When Ba4NiAgO8 [No. 65] (+2% axial strain along [100] at fixed cross-section) is calculated with PET-OMat-S (machine-learned potential), the elastic strain energy is 2.656 meV atom⁻¹ and the axial stress under uniaxial loading (tensile positive) is 2.580 GPa.
We ran rev-vdW-DF2 on SnV2Te3Se3 [No. 156] and found that its calculated E_g is 0.00 eV.